DFT results

Ra2Cu2NpS5 (C2/m) / DFT (r2SCAN) / barycentre of the filled part of the S 3p band referenced to the valence band edge Ev: -2.95 eV
KIn4I5 (I4/m) / r2SCAN+rVV10 / barycentre of the filled part of the I 5p band referenced to the valence band edge Ev: -2.63 eV
La2CuInS5 (Cmc21) / DFT (r2SCAN) / barycentre of the filled part of the In 5s band referenced to the valence band edge Ev: -6.90 eV / In 5p PDOS per atom integrated over occupied states: 1.5 / S 3p PDOS per atom integrated over occupied states: 4.7 / barycentre of the filled part of the S 3p band referenced to the valence band edge Ev: -3.27 eV
GeKS₃Tl (C2/m, #12) / r2SCAN+rVV10 / barycentre of the filled part of the Ge 4s band referenced to the valence band edge Ev: -9.94 eV / Ge 4p PDOS per atom integrated over occupied states: 2.2 / S 3p PDOS per atom integrated over occupied states: 4.7 / barycentre of the filled part of the S 3p band referenced to the valence band edge Ev: -2.10 eV
Cl₄CsSnTl (I4mm, #107) / r2SCAN+rVV10 / barycentre of the filled part of the Sn 5s band referenced to the valence band edge Ev: -5.51 eV / Sn 5p PDOS per atom integrated over occupied states: 1.4 / Cl 3p PDOS per atom integrated over occupied states: 5.5 / barycentre of the filled part of the Cl 3p band referenced to the valence band edge Ev: -3.60 eV
Br₃GeRb (R3m, #160) / r2SCAN+rVV10 / barycentre of the filled part of the Br 4p band referenced to the valence band edge Ev: -3.58 eV
Br₂CsTl (R-3m, #166) / r2SCAN+rVV10 / barycentre of the filled part of the Br 4p band referenced to the valence band edge Ev: -1.19 eV
Ce₃CuGeS₇ (P6₃, #173) / DFT (r2SCAN) / barycentre of the filled part of the Ge 4s band referenced to the valence band edge Ev: -11.09 eV / Ge 4p PDOS per atom integrated over occupied states: 2.1 / S 3p PDOS per atom integrated over occupied states: 4.6 / barycentre of the filled part of the S 3p band referenced to the valence band edge Ev: -3.40 eV
CuGa₅Te₈ (P-42m, #111) / r2SCAN+rVV10 / barycentre of the filled part of the Te 5s band referenced to the valence band edge Ev: -11.39 eV / Te 5p PDOS per atom integrated over occupied states: 4.3 / barycentre of the filled part of the Te 5p band referenced to the valence band edge Ev: -2.96 eV
ZnGa2Te2S2 (C2) / r2SCAN+rVV10 / barycentre of the filled part of the Te 5s band referenced to the valence band edge Ev: -10.95 eV / Te 5p PDOS per atom integrated over occupied states: 4.4 / barycentre of the filled part of the Te 5p band referenced to the valence band edge Ev: -2.47 eV / S 3p PDOS per atom integrated over occupied states: 4.7 / barycentre of the filled part of the S 3p band referenced to the valence band edge Ev: -3.35 eV
CuGd₃S₇Sn (P6₃, #173) / DFT (r2SCAN) / barycentre of the filled part of the Sn 5s band referenced to the valence band edge Ev: -8.68 eV / Sn 5p PDOS per atom integrated over occupied states: 1.9 / S 3p PDOS per atom integrated over occupied states: 4.7 / barycentre of the filled part of the S 3p band referenced to the valence band edge Ev: -2.61 eV
CuLaRaS₃ (Cmcm, #63) / r2SCAN+rVV10 / barycentre of the filled part of the S 3p band referenced to the valence band edge Ev: -2.38 eV